Calculated properties

Within ωB97M-V//r²SCAN+rVV10, the reaction Al(CH3)3(g) → Al(CH3)2* + CH3* (dissociative adsorption; Al(CH3)2 goes to the N atom and CH3 to the Ga atom) at two top atoms that face each other across a trough (bare Ga and bare N) on unpassivated clean GaN(101̄0) surface (surface supercell of 1.32 nm²) (remark: not checked against measurements) is found to have an adsorption energy before reaction (negative if bound) of -2.23 eV and an overall reaction energy, from the separated reactants to the product of -2.51 eV.
The etch step CHF3(g) → CF (on 3 Ta) + F (on 1 Ta) + F (on 3 Ta) + H (on 1 Ta), where that H hasn't left its own atom, but only leans on the surface (CHF3 breaking its C-F bond) on θ-TaN(0001) with Ta termination, bare (cell area 0.89 nm²) was studied in rev-vdW-DF2//r²SCAN+rVV10 (remark: not checked against measurements; its electronic state is in doubt; the surface is metastable, as it has a lower form), where its adsorption energy before reaction (negative if bound) equals -0.12 eV and its reaction energy ΔEr from the isolated reactants to the product equals -4.88 eV.
The etch step F2(g) → F (on a further Ge and a further Ge) + F (on the site's own Ge), with the surface's Ge-Ge and Ge-F parted, and Ge-F formed (the first reaction of F2 near the Ge-Ge back bond of (*Ge)(*Si)GeF2; once the site has reacted with 1 F2) on F/Si₀.₅Ge₀.₅(100)-(2×1) at a coverage of one F on each dimer atom (at a site with one Ge that starts bonded to F at 1.72, F at 1.78, Si at 2.40 and Ge at 2.43 Å, 1.22 nm² cell) was studied in RPBE//r²SCAN+rVV10 (remark: not checked against measurements; one random arrangement of the alloy), where its reactant adsorption energy (negative if bound) equals 0.20 eV and its energy of the product state with respect to the non-interacting reactants equals -4.46 eV.
The reaction O-Ge(OEt)3* + H2O → O-Ge(OH)(OEt)2* + EtOH (co-reactant's ligand exchange; following O-H* + Ge(OEt)4 → O-Ge(OEt)3* + EtOH; the grafted Ge is bonded to one O of the surface) on α-cristobalite SiO₂(101) with a single-silanol surface concentration of 4.9 × 10¹⁴ cm⁻² (simulation cell of area 1.63 nm²) was studied in HSE06-D3(BJ)//r²SCAN+rVV10 with a ωB97M-V cluster correction (remark: not checked against measurements), where its reactant adsorption energy (negative if bound) equals -0.74 eV, its energy of reaction ΔEr (reactants and products both separated) equals 0.36 eV, its energy of reaction with all products still adsorbed, relative to the isolated reactants equals -0.50 eV and its desorption energy of the gas-phase product equals 0.85 eV.
Within RPBE//r²SCAN+rVV10, the ligand transfer F* + SiHCl3 → Cl* + SiHFCl2, which hands Cl to a top La atom (originally bonded to 9 F) on LaF₃(0001) slab (cell area 1.33 nm²) (remark: not checked against measurements; other bonds change too) is found to have an adsorption energy before reaction (negative if bound) of 0.52 eV, a reaction energy at infinite separation of both reactants and products of -0.38 eV, an energy of the adsorbed products relative to the separated reactants, before desorption of 0.05 eV and a product desorption energy of -0.43 eV.
Within HSE06-D3(BJ)//r²SCAN+rVV10, the etch step H2O2(g) → H2O (near the surface, with no covalent bond to it) + O (on the site's neighbour Si and a further Si), with the surface's Si-Si parted (the first reaction of H2O2 near the Si-Si back bond of (*Si)2(*SiH)SiH; biaxially strained by -2%) on Si(100)-(2×1), with one H on each dimer atom (1.14 nm² cell) (remark: not checked against measurements) is found to have a reactant adsorption energy (negative if bound) of -0.24 eV.
Within RPBE//r²SCAN+rVV10, the reaction O-InMe2* + H2O2 → O-InMe(OMe)* + H2O (oxidant's insertion; following O-H* + InMe3 → O-InMe2* + CH4; the grafted In is bonded to one O and one OH of the surface) on bixbyite In₂O₃(111) ALD starting surface with 3.4 bridging hydroxyls (OH) per nm² (surface supercell of 1.78 nm²) (remark: not checked against measurements) is found to have an adsorption energy before reaction (negative if bound) of -0.67 eV and an E(separated products, best site found) − E(separated reactants) of -3.03 eV.
Within r²SCAN+rVV10, the reaction GaEt3 → GaEt2* + Et* (dissociative adsorption) on bare α-Al2O3(0001) (1.37 nm² cell) (remark: not checked against measurements) is found to have a reactant adsorption energy (negative if bound) of -2.21 eV, a ΔE from reactants at infinite separation to product of -2.47 eV and a reaction energy referenced to the separated reactants, for the most favourable site found of -2.65 eV.
Within HSE06-D3(BJ)//r²SCAN+rVV10, the reaction O-H* + SiH2(NHtBu)2 → O-SiH2(NHtBu)* + tBuNH2 (first ligand exchange) on hydroxylated HfO₂(1̄11) of the monoclinic phase, with 2.3 terminal and 2.3 bridging OH groups per nm² (simulation cell of area 1.31 nm²) (remark: not checked against measurements; a more strongly bound state lies off this path; the gas binds more strongly elsewhere, from where a barrier would be higher) is found to have a reactant adsorption energy (negative if bound) of -1.54 eV.
The reaction O-H* + AlEt3 → O-AlEt2* + C2H6 (first ligand exchange) on amorphous InGaZnO4 with 6.9 OH per nm² (1.16 nm² cell) was studied in HSE06-D3(BJ)//r²SCAN+rVV10 (remark: not checked against measurements; one patch of a glass that a learned potential made), where its reactant adsorption energy (negative if bound) equals -2.08 eV, its energy of reaction ΔEr (reactants and products both separated) equals -3.22 eV, its energy of reaction with all products still adsorbed, relative to the isolated reactants equals -3.65 eV and its desorption energy of the gas-phase product equals 0.43 eV.
Within r²SCAN+rVV10, the reaction InMe3 → InMe2* + Me* (dissociative adsorption) on bare InAs(110) (1.57 nm² cell) (remark: not checked against measurements) is found to have an adsorption energy before reaction (negative if bound) of -1.26 eV and an overall reaction energy, from the separated reactants to the product of -1.51 eV.
The reaction O-H* + In(NMe2)3 → O-In(NMe2)2* + HNMe2 (first ligand exchange) on hydroxylated β-Ga2O3(010), with 5.8 terminal OH and 5.8 bridging OH per nm² (1.37 nm² cell) was studied in ωB97M-V//r²SCAN+rVV10 (remark: not checked against measurements; a more strongly bound state lies off this path), where its adsorption energy before reaction (negative if bound) equals -2.16 eV.
Within rev-vdW-DF2//r²SCAN+rVV10, the reaction N-H* + TaCl5 → N-TaCl4* + HCl (first ligand exchange) on β-Si₃N₄(0001) surface with 6.0 NH₂/nm² and 6.0 NH/nm² (surface supercell of 1.50 nm²) (remark: not checked against measurements) is found to have an adsorption energy before reaction (negative if bound) of -1.34 eV.
The ligand transfer F* + SiBr4 → Br* + SiFBr3, which hands Br to a top Hf atom (originally bonded to 6 F) on HfF₄ in the amorphous phase (cell area 1.39 nm²) was studied in ωB97M-V//r²SCAN+rVV10 (remark: not checked against measurements; one site of one small amorphous model), where its adsorption energy before reaction (negative if bound) equals -0.67 eV, its reaction energy at infinite separation of both reactants and products equals -0.37 eV, its energy of the adsorbed products relative to the separated reactants, before desorption equals -0.87 eV and its product desorption energy equals 0.50 eV.
Within ωB97M-V//r²SCAN+rVV10, the ligand transfer F* + TiCl4 → Cl* + TiFCl3, which hands Cl to a top Zr atom (originally bonded to 6 F; already with 2 Cl in place of as many F) on ZrF₄ (β polymorph), (100) surface (cell area 1.54 nm²) (remark: not checked against measurements) is found to have an adsorption energy before reaction (negative if bound) of -0.83 eV.
The ligand transfer F* + Al(C2H5)3 → C2H5* + AlF(C2H5)2, which hands C2H5 to a top Li atom (originally bonded to 5 F) on LiF(100) (1.18 nm² cell) was studied in ωB97M-V//r²SCAN+rVV10 (remark: not checked against measurements), where its adsorption energy before reaction (negative if bound) equals -1.18 eV, its reaction energy at infinite separation of both reactants and products equals 1.58 eV, its energy of the adsorbed products relative to the separated reactants, before desorption equals 0.78 eV and its product desorption energy equals 0.80 eV.